Calculated properties

1. As3GaIn3P (P3m1), (11-20) face, film 10.5 angstroms in thickness: r²SCAN ionization potential 5.29 eV
2. Sn3S2Se4, sheet: PBEsol ionization potential 6.06 eV
3. Hf3Se4Te2 (C2/m), two-dimensional structure, layer count 2: r²SCAN ionization potential 5.16 eV
4. V2Se3 (P-1), (001) surface, 7.8 Å film: HSEsol (remark: not the ground state; doubtful: this k-mesh is coarse for a metal) ionization potential 5.65 eV